crystal, space group, functional, result
CuRbSe, P63/mmc, hybrid DFT (HSE06), calculated least direct gap 1.33 eV
RhTe3, Pnma, "r²SCAN+D4, from the Fermi surface", mean plasma frequency 2.65 eV